Computed values

TlInSSe (space group P4/mmm) | DFT (PBEsol) | volume: 24.6 Å³ per atom
W₂NbC₃ (space group P6̄m2, #187), P3m1 chemical order, 33% hetero-pairs | rSCAN (remark: doubtful: it includes the strain energy of another functional's geometry) | energy relative to the P3m1 order with 17% unlike pairs: -458.8 meV/atom
Pd₃IrTi₄ (space group P4/mmm, #123) | WC | density of states within about 0.2 eV of the Fermi level: 1.305 states/eV per atom
Zn₃Mn (space group P6₃/mmc, #194) | revTPSS | net moment: 0.82 μB per atom